Simulation summary

Te₉V₂ (C2/c, No. 15)
functional: HSE
computed minimum direct energy gap: 0.92 eV
computed band gap including spin-orbit coupling: 0.78 eV